Simulation summary

trigonal CoCu₃Al₆ in P3m1 | MACE-MPA-0 (machine-learned potential) | volume 14.4 Å³ per atom
rhombohedral BiAlO₃ in R3m | PBEsol | volume 11.1 Å³ per atom
orthorhombic Mn₄SSe₂Te in Pmm2, under 2 GPa pressure | r2SCAN | volume 25.6 Å³ per atom
Ba2Zn2GeSn in P-6m2, -1.5% uniaxial strain along [0001] | PBEsol | volume 28.5 Å³ per atom